Simulation summary

WVO4 in Cmmm, no. 65; DFT (LDA); net moment 0.3 μB/atom
CdZnS2 in P3m1, no. 156, under biaxial strain of +2% in the (0001) plane; GW (G0W0 from PBEsol); theoretical band gap 2.4 eV
Pt3SeS5 in P3m1, no. 156, under biaxial strain of +3% in the (0001) plane; DFT-PBE (remark: doubtful); density of states within about 0.2 eV of the Fermi level 0.104 states/eV per atom
Y5Pb3 in P6_3/mcm, no. 193, under biaxial strain of +2% in the (10-10) plane; DFT (LDA); density of states within about 0.4 eV of the Fermi level 0.697 states/eV per atom
PbSi3C2Ge2 in P3m1, no. 156; rev-vdW-DF2; density 5.707 g/cm³; mean distance to the nearest neighbour 2.117 Å; lattice constant a 3.205 Å; lattice constant c 15.07 Å; mean distance from the Pb site to its first shell of neighbours 2.626 Å
TaNbIr2 in P4/mmm, no. 123, under biaxial strain of +1.6% in the (001) plane; optB88-vdW (remark: without LO-TO splitting); top optical phonon 222 cm-1
L12 CuNi3, external pressure of 2 GPa; DFT-PBEsol; lattice constant a 3.475 Å; density 9.482 g/cm³; mean distance to the nearest neighbour 2.457 Å; shortest distance from Ni to its first shell of neighbours 2.457 Å; longest distance from Ni to its first shell of neighbours 2.457 Å; change in volume -0.920 %
Al2PAs in R3m, no. 160; DFT-PBE; lattice constant a 3.971 Å; lattice constant c 19.46 Å; density 2.995 g/cm³; mean distance to the nearest neighbour 2.410 Å; shortest distance from As to its first shell of neighbours 2.452 Å; longest distance from As to its first shell of neighbours 2.478 Å